First-principles data

4H-SiC(11-20) with an overlayer of SiO2, Si dangling bond (backed by three C) (charge -1; 0.6 Å into the 4H-SiC from the interface; nearest its centre are Si at 0.0 Å, C at 1.9 Å and C at 2.0 Å) in a stack / PBEsol on HSE06 geometries (remark: atoms' shifts narrowly missed their lab check; one small model of the interface) / initial-state Si 2p binding-energy shift caused by the defect (one atom 0.0 Å from the defect's centre) -1.35 eV / initial-state C 1s binding-energy shift caused by the defect (one atom 1.9 Å from the defect's centre) -0.79 eV / initial-state C 1s binding-energy shift caused by the defect (one atom 2.0 Å from the defect's centre) -0.79 eV / initial-state C 1s binding-energy shift caused by the defect (one atom 2.1 Å from the defect's centre) -0.83 eV / initial-state O 1s binding-energy shift caused by the defect (one atom 2.5 Å from the defect's centre) -0.83 eV / initial-state Si 2p binding-energy shift caused by the defect (one atom 2.7 Å from the defect's centre) -0.66 eV
gaseous GaMe(NCO), name: (isocyanato)(methyl)gallium / binary-encounter-Bethe (BEB) theory on Hartree-Fock orbitals with an ωB97M-V threshold (remark: not checked against measurements) / total electron-impact ionization cross section at 10 eV 0.241 Å² / total electron-impact ionization cross section at 12 eV 0.501 Å² / total electron-impact ionization cross section at 15 eV 1.34 Å² / total electron-impact ionization cross section at 20 eV 3.23 Å² / total electron-impact ionization cross section at 30 eV 6.27 Å² / total electron-impact ionization cross section at 50 eV 9.01 Å²
hydrogen-terminated 4H-SiC(0001) with one Si-H bond per top-layer Si atom, etch step (*C)3SiH + CH3(g) → (*C)3Si• + CH4(g) (CH3• taking H), periodic slab with a lateral area of 0.98 nm² / r²SCAN+rVV10 (remark: on the hexagonally stacked one of this polytype's two terraces) / zero-point correction to the activation barrier (from the adsorbed state) -0.03 eV / zero-point correction to the transition-state energy (relative to the separated reactants) -0.01 eV / zero-point correction to the adsorption energy before reaction 0.02 eV / zero-point correction to the reaction energy (from the separated reactants to the separated products) 0.16 eV
am-SiO2 with a surface OH concentration of 4.1 per nm², S atom (in a molecule with no bond to the surface; bonded to H and C; accepting an H bond from O, donating an H bond to O) of intact adsorbed PhSH, surface coverage 0.69 nm⁻² / PBEsol ΔSCF on r²SCAN+rVV10 geometries (remark: not checked against measurements; one small patch, and a learned potential made the glass; the surface is metastable, as it has a lower form) / core-level S 2p3/2 binding-energy shift (relative to S bonded to H and C in gaseous PhSH) -0.36 eV
isolated neutral Sr–Sr atom pair, lowest electronic state found, classical scattering by the repulsive part of the potential, Sr striking Sr at rest, by laboratory energy / scalar-relativistic r²SCAN (remark: not checked against measurements) / nuclear stopping cross section (at 200 eV) 528 eV Å² / nuclear stopping cross section (at 600 eV) 940 eV Å² / nuclear stopping cross section (at 2000 eV) 1600 eV Å² / nuclear stopping cross section (at 6000 eV) 2490 eV Å²
amorphous oxide with a metal composition of In:Ga:Zn = 3:1:2, O atom (neighbours Ga at 1.91 Å (which has 4 O), Zn at 2.00 Å (4 O), Zn at 2.07 Å (4 O), In at 2.27 Å (5 O)), defect-free quenched model 3 in its rearranged, lower-energy state, convolved with a 1 eV broadening function, energy axis calibrated on the observed ZnO peak / r²SCAN with a full core hole (remark: not checked against measurements; a learned potential made the glass) / peak cross-section of the O K-edge absorption (1st of 3 peaks) 1.10 Mb / peak cross-section of the O K-edge absorption (2nd of 3 peaks) 1.05 Mb / peak cross-section of the O K-edge absorption (3rd of 3 peaks) 0.53 Mb
transition state of the gas-phase oxidative addition IrCp(CO) + HCl → IrHCpCl(CO), triplet pathway / ωB97X-D3(BJ) / magnitude of the imaginary frequency 263 cm-1 / total Hirshfeld charge on the first reactant's atoms 0.27 e / net spin population on the first reactant's atoms 1.38
bare Ru(0001), inhibitor layer of CF3C2H4SH (bound by CF3C2H4SH → C3H4SF3* + ½ H2), 1.57 nm² cell / r²SCAN+rVV10 (remark: this method missed its lab check on layers' densities and losses) / saturation coverage (until sites run out or further molecules gain over 2.0 eV less than the first) 5.7 molecules per nm²
monoclinic (P21/c) Hf0.5Zr0.5O2 with Al on 6.25% of the cation sites and compensating vacancies on 1.56% of the O sites, clamped to the polar phase's (001) plane at 0% biaxial strain, in its own lowest orientation, one quasi-random Hf15Zr15Al2O63 cell / LDA (remark: not checked against measurements) / shortest edge of the pseudocubic cell 4.977 Å / middle edge of the pseudocubic cell 5.179 Å / longest edge of the pseudocubic cell 5.214 Å
charge-compensated Be-doped tetragonal Hf0.5Zr0.5O2 (P42/nmc) with Be on 3.12% of cation sites and vacancies on 1.56% of O sites, +2% biaxial strain relative to the polar phase's (111) plane, lowest-energy orientation for this phase, one Zr16Hf15BeO63 SQS cell / r²SCAN+rVV10 (remark: the tetragonal cell is distorted, and is tetragonal only on average) / volume per cation site 33.74 Å³ / mean in-plane stress (positive if tensile) 3.1 GPa
In-Zn-O in the amorphous phase (In:Zn at. ratio 5:1), O atom (bonded to 4 In; 3.26 Å from the defect) at an O vacancy (charge +2; the missing O was bonded to 4 In; nearest metals In at 2.1 Å, In at 2.2 Å, In at 2.3 Å, In at 2.3 Å and In at 3.4 Å) / r²SCAN (remark: such values missed their lab check; a learned potential made the glass; includes a lasting rearrangement of the glass) / quadrupole coupling C_Q of ¹⁷O 1.80 MHz / field-gradient asymmetry η 0.67
perovskite SrTiO3 with 1 Sr replaced by Ba in a supercell of 4 formula units, (111) layer, in-plane strain ε_xx = ε_yy = +2%, Pm space group / GGA-PBEsol (remark: not checked against measurements; for one orientation of the dopants) / lowest zone-center optical phonon (20-atom cell, no LO-TO splitting) 30 cm-1 / highest zone-center optical phonon (20-atom cell, no LO-TO splitting) 793 cm-1
amorphous-phase Rh35Al65, melt-quench model / r²SCAN on PBEsol geometries (remark: a learned potential made the glass) / density of states at the Fermi level 0.28 states/(eV atom)
[Pd(OH)2(H2O)4]²⁺(aq), oct., spin mult. 1 / B3LYP-D4/C-PCM with 12 explicit outer waters (remark: a structure keeps a stray imaginary mode) / mean bond length from Pd to hydroxide 1.950 Å / mean bond length from Pd to water 2.043 Å / mean number of hydrogen bonds donated to the outer waters 9.3 / mean number of hydrogen bonds accepted from the outer waters 3
the gas-phase ion-pair formation e⁻ + SiHI2 → SiHI⁺ + I⁻ + e⁻ / CCSD(T)//ωB97X-D3(BJ) (remark: not checked against measurements) / thermochemical threshold energy at 0 K 7.64 eV
one In atom on free-standing pristine monolayer 1T-ZrS2 / r²SCAN+rVV10 (remark: this method missed its lab check; may not be converged) / energy relative to the free atom (at the transition state for passing through) 2.73 eV / energy relative to bulk In (at the transition state for passing through) 5.37 eV
electron-impact dissociative attachment of TiFCl gas forming TiCl and F⁻ / B2GP-PLYP-D3(BJ)//ωB97X-D3(BJ) (remark: not checked against measurements) / thermochemical threshold energy at 0 K 3.07 eV
amorphous InGaZnO4 of low density (5.53 g/cm³), O atom (bonded to 1 In, 1 Ga and 1 Zn; 3.09 Å from the defect) at interstitial H (charge +1; as a hydroxyl; nearest metals Ga at 2.3 Å, Zn at 2.6 Å, Zn at 2.9 Å, Zn at 3.6 Å and Zn at 3.6 Å) / LAK on r²SCAN geometries (remark: such values missed their lab check; a learned potential made the glass; includes a lasting rearrangement of the glass) / quadrupole coupling C_Q of ¹⁷O 4.24 MHz
Cl_i in a-In-Zn-O (In:Zn = 1:1), charge -1, as a chloride ion, with Cl bonded to Zn at 2.33 Å, Zn at 2.48 Å, Zn at 2.48 Å, In at 2.90 Å / r²SCAN (remark: a learned potential made the glass) / highest harmonic wavenumber of the defect's atoms, with the host held 271 cm-1 / Bader charge of that Cl -0.67 e
TiO2 in the amorphous state, reaction Ti-O + HF → Ti-F + H-O of one molecule with one Ti-O bond, attack on Ti bonded to 5 O, cleaving one 1.79 Å bond to O that bridges 2 Ti at 138°, site chosen for low product energy / r²SCAN+rVV10 (remark: this method missed its lab check on reaction energies; a learned potential made the glass; other bonds change too; the search is unsure in glasses with a metal; the attacked bond doesn't fully break) / reaction energy (from the free gas and the empty glass, negative if favourable) -1.33 eV
aluminum-containing Σ = 3 (111)[1-10] symmetrical tilt (coherent twin) boundary in face-centred cubic Ir, dopant on Ir site, 3.12 dopant atoms/nm² / LAK + Landauer transport (remark: the same calculation in r2SCAN missed its lab check on pure metals' clean boundaries; may not be converged) / specific resistance added to the clean boundary's 0.293 fΩ m² / specific resistance 0.392 fΩ m² / mean electron reflection probability 42.1 % / Landauer conductance per area 1.074 ×10¹⁵ S/m²
free-standing HfO2 slab (parent phase: polar orthorhombic Pca21, orientation: (010), cation layers: 7), bare slab, polar direction along c / r²SCAN+rVV10 (remark: not checked against measurements) / effective coordination number in cation layer 1 (counted from the face with the higher vacuum level) 5.4 / effective coordination number in cation layer 2 (counted from the face with the higher vacuum level) 6.8 / effective coordination number in cation layer 3 (counted from the face with the higher vacuum level) 6.9 / effective coordination number in cation layer 4 (counted from the face with the higher vacuum level) 6.9 / effective coordination number in cation layer 5 (counted from the face with the higher vacuum level) 6.9 / effective coordination number in cation layer 6 (counted from the face with the higher vacuum level) 6.9
gaseous SiHFClI, name: chlorofluoroiodosilane / CCSD(T)//ωB97X-D3(BJ) (remark: not checked against measurements) / adiabatic electron affinity 0.72 eV / anion vertical detachment energy 2.50 eV
Fe6 cluster adsorbed on monolayer MoS2, most stable configuration found, no reaction with the surface / r²SCAN+rVV10 (remark: this method missed its lab check; rests on an intact structure that is metastable against reacting with the surface) / energy to detach one atom as an isolated adatom 1.51 eV / energy to split into adsorbed clusters of 4 and 2 atoms 2.32 eV / energy to split into adsorbed clusters of 3 and 3 atoms 2.65 eV